At the PBEsol level, IrRh2NiAl4 [Pmm2] shows a heat of formation of -0.93 eV/atom.

At the PBE level, ordered AlP0.5As0.5 [Cm] (remark: doubtful: it includes the strain energy of another functional's geometry) shows a heat of formation of -0.55 eV/atom.

According to revPBE, L12 Fe3Ga [Pm-3m] has a heat of formation of -0.13 eV/atom.

At the PBE level, Pt3Se4Te2 [P-3m1] (P-3m1 ordering, 33% unlike pairs) (remark: doubtful: it includes the strain energy of another functional's geometry) shows a heat of formation of -0.35 eV/atom.

At the SevenNet-0 (machine-learned potential) level, RbGaCuN2 [P-4m2] shows a heat of formation of 0.14 eV/atom.

According to optB88-vdW, AuBiO2 [P4mm] has a heat of formation of -0.52 eV/atom.

At the PBEsol level, α-MgSO4 shows a heat of formation of -2.05 eV/atom. Experiment gives it a formation enthalpy of -1284.9 kJ/mol (298 K).

According to PBE, InAl5N5P [P3m1] has a heat of formation of -0.95 eV/atom.

According to SCAN, PbCdTe2 [P3m1] (remark: doubtful: it includes the strain energy of another functional's geometry) has a heat of formation of -0.30 eV/atom.

At the r2SCAN level, TiN [P6_3/mmc] shows a heat of formation of -1.68 eV/atom. Experimentally, TiN (Fm-3m) has a formation enthalpy of -80 kcal/mol (298 K).

According to r2SCAN, Ca2TiNbSe6 [P-3m1] (remark: doubtful: it includes the strain energy of another functional's geometry) has a heat of formation of -1.31 eV/atom.

At the r2SCAN level, Mg14AgSb [P-6m2] shows a heat of formation of -0.05 eV/atom.